DFT results

- InGaZnO₄ in a low-density amorphous state at 5.53 g/cm³, O atom (bonded to 1 In, 2 Ga and 1 Zn at 1.90 to 2.24 Å), undefected host, quenched structure no. 1: r2SCAN (remark: such values missed their lab check; a learned potential made the glass) ¹⁷O quadrupole coupling constant (C_Q) 2.32 MHz, EFG tensor asymmetry 0.40